| compound | symmetry | case | method | result |
|---|---|---|---|---|
| InV₅ | Cmmm | - | DFT (LDA) | DOS within ~0.2 eV of E_F 0.853 states/eV per atom |
| Ga₃ZnCa | I-4m2 | - | AM05 | DOS within ~0.2 eV of E_F 0.196 states/eV per atom |
| Ir₂HfMg | Fm-3m | - | optB88-vdW | DOS within ~0.2 eV of E_F 0.126 states/eV per atom |
| YN₂ | C2/c | on the lattice of LaN2 | GAM | DOS within ~0.2 eV of E_F 0.514 states/eV per atom |
| Ag₂Cu₄La | I4/mmm | - | SCAN | DOS within ~0.2 eV of E_F 0.603 states/eV per atom |
| Mn5Al2 | C2/m | at 6 GPa | DFT (LDA) | DOS within ~0.2 eV of E_F 0.917 states/eV per atom |
| TaHfGe | Ima2 | - | rev-vdW-DF2 | DOS within ~0.2 eV of E_F 0.512 states/eV per atom |
| PdBaGe₃ | I4mm | -1% uniaxial strain along [110] | r2SCAN+D3(BJ)-ATM | DOS within ~0.2 eV of E_F 0.375 states/eV per atom; strain-induced change in total energy 0.708 meV per atom; uniaxial stress (+ tensile, − compressive) -0.966 GPa |
| Ni5SbTe2 | I4/mmm | - | rVV10 | DOS within ~0.2 eV of E_F 0.773 states/eV per atom; G_Hill 25.95 GPa; VRH Young's modulus 66.41 GPa; elastic stiffness constant C11 108.7 GPa; elastic stiffness constant C12 15.73 GPa; elastic stiffness constant C13 35.13 GPa |
| Mo₂ZrHf | P4/mmm | - | DFT-HSE06 | DOS within ~0.2 eV of E_F 1.407 states/eV per atom; average Fermi velocity 4.617 10⁵ m/s; elastic stiffness constant C11 173.8 GPa; elastic stiffness constant C12 155.4 GPa; elastic stiffness constant C13 160.9 GPa; elastic stiffness constant C33 169.6 GPa |
| Sn₃S₂SeTe₃ | R3 | - | optB86b-vdW | DOS within ~0.2 eV of E_F 0.445 states/eV per atom |
| AlGaCa₂ | Cmcm | - | r2SCAN+D3(BJ)-ATM | DOS within ~0.2 eV of E_F 0.563 states/eV per atom |
| CuIrSc₂ | Fm-3m | +1.6% biaxial strain in the (110) plane | DFT-r2SCAN | DOS within ~0.2 eV of E_F 0.560 states/eV per atom; average Fermi velocity 5.044 10⁵ m/s; strain-induced change in total energy 5.115 meV per atom; average in-plane stress (tensile positive) 3.079 GPa |
| ZnInYLa | F-43m | - | rev-vdW-DF2 | DOS within ~0.2 eV of E_F 0.884 states/eV per atom; average Fermi velocity 2.590 10⁵ m/s |
| RuW | R3 | - | DFT-r2SCAN | DOS within ~0.2 eV of E_F 0.862 states/eV per atom |
| Al₂AuBaGe | I4mm | - | DFT-HSE06 | DOS within ~0.2 eV of E_F 0.268 states/eV per atom |